DFT results

At the r2SCAN level, Au1 Ge4 La2 Rh3 [P-4m2] shows a Rh–Ge nearest-neighbor distance of 2.44 Å, an Au–Ge nearest-neighbor distance of 2.58 Å and a La–Ge nearest-neighbor distance of 3.26 Å.